ωB97X-D3(BJ) run on an intermediate of the gas-phase silylation Pt(CH2CHCH2)2 + Si2H6 → Pt(CH2CHCH2)(SiH3) + SiH3CH2CHCH2, singlet, whose only reacting bonds are the old Pt-C and the new Pt-Si finished: Pt–C separation for the bond that undergoes scission in the reaction = 2.16 Å, Mayer bond order of the Pt–C bond broken in the reaction = 1.48, d(Si–Si) of the breaking bond = 3.04 Å, breaking Si–Si bond order from Mayer analysis = 0.19, Pt-Si bond distance (bond that forms during the reaction) = 2.34 Å, Mayer bond order of the new Pt–Si bond made by the reaction = 0.82
ωB97X-D3(BJ) run on gas-phase ligand exchange Pt(MeCp)(CH3)3 + Al(CH3)3 → Pt(CH3)4 + Al(MeCp)(CH3)2 finished: length of the reacting Pt–C bond in the first reactant = 2.31 Å, Mayer bond index for the Pt-C bond that reacts in the first reactant = 1.36, Hirshfeld charge of Pt in the first reactant = 0.49 e, internuclear distance of the reacting Al–C bond in the second reactant = 1.96 Å, Al-C Mayer BO (reacting bond, reactant 2) = 1.05, aluminum partial charge in reactant 2 (Hirshfeld scheme) = 0.59 e
ωB97X-D3(BJ) run on gaseous Pt(CO)2(PF3)⁻, doublet, anion of: dicarbonyl(trifluorophosphine)platinum finished: Pt–C distance (center to ligand) = 1.910 Å, distance between Pt and P = 2.158 Å, angle C-Pt-C = 126 degrees, ∠C–Pt–P = 117 degrees
ωB97X-D3(BJ) run on transition state of the gas-phase ligand exchange Pt(CH3)2(cod) + AlH3 → PtH(CH3)(cod) + AlH2(CH3), singlet path, step 1 of 2; cod: 1,5-cyclooctadiene finished: Pt–C separation for the bond that undergoes scission in the reaction = 2.13 Å, Mayer bond order of the Pt–C bond broken in the reaction = 0.76, Al–H separation for the bond that undergoes scission in the reaction = 1.63 Å, Mayer bond order of the Al–H bond broken in the reaction = 0.76, Pt-H bond distance (bond that forms during the reaction) = 2.33 Å, Mayer bond order of the new Pt–H bond made by the reaction = 0.14
ωB97X-D3(BJ) run on gaseous Pt(CO)2(PF3)⁺, doublet, cation of: dicarbonyl(trifluorophosphine)platinum finished: Pt–C distance (center to ligand) = 1.985 Å, distance between Pt and P = 2.255 Å, angle C-Pt-C = 164 degrees, ∠C–Pt–P = 98 degrees
ωB97X-D3(BJ) run on the transition state of the gas-phase ligand exchange Pt(CH3)2(cod) + SiH2Cl2 → Pt(CH3)(cod)Cl + SiH2ClCH3, singlet path; cod: 1,5-cyclooctadiene finished: breaking platinum–carbon bond distance = 2.34 Å, MBO of the breaking Pt–C bond = 0.32, breaking silicon–chlorine bond distance = 2.29 Å, MBO of the breaking Si–Cl bond = 0.75, Pt-Cl distance (forming bond) = 3.11 Å, MBO of the forming Pt–Cl bond = 0.21
ωB97X-D3(BJ) run on the reactant complex of the gas-phase ligand exchange Pt(CH3)2(cod) + AlCl3 → Pt(CH3)(cod)Cl + Al(CH3)Cl2, singlet; cod: 1,5-cyclooctadiene finished: Pt–C separation for the bond that undergoes scission in the reaction = 2.05 Å, Mayer bond order of the Pt–C bond broken in the reaction = 0.98, Al–Cl separation for the bond that undergoes scission in the reaction = 2.14 Å, Mayer bond order of the Al–Cl bond broken in the reaction = 1.03, Pt-Cl bond distance (bond that forms during the reaction) = 3.59 Å, Mayer bond order of the new Pt–Cl bond made by the reaction = 0.03
ωB97X-D3(BJ) run on gas-phase protolysis Pt(CH3)2(cod) + CH3OH → Pt(CH3O)(CH3)(cod) + CH4, cod: 1,5-cyclooctadiene finished: length of the reacting Pt–C bond in the first reactant = 2.06 Å, Mayer bond index for the Pt-C bond that reacts in the first reactant = 0.93, Hirshfeld charge of Pt in the first reactant = 0.36 e, internuclear distance of the reacting H–O bond in the second reactant = 0.96 Å, H-O Mayer BO (reacting bond, reactant 2) = 0.98